Computed values

Formula  Symmetry  Functional  Mean atomic volume [Å³/atom]
orthorhombic Ir₂Si  Pnma, No. 62  r²SCAN  13
Sc3NCl3  R-3  r²SCAN+rVV10  19
cubic Na₇Tl  Fm-3m, No. 225  r²SCAN  33
CaLaMgTaO6  P21  HSE  12